{"formula": "tetragonal Mn₆La₂ErSi₆", "sg": "I4/mmm", "xc": "DFT (PBE)", "energy of formation [eV per atom]": -0.56}
{"formula": "tetragonal Zr₂PbBaO₆", "sg": "P4/mmm", "case": "-3% uniaxial strain parallel to [110]", "xc": "DFT-LDA", "mean transverse strain [%]": 0.911}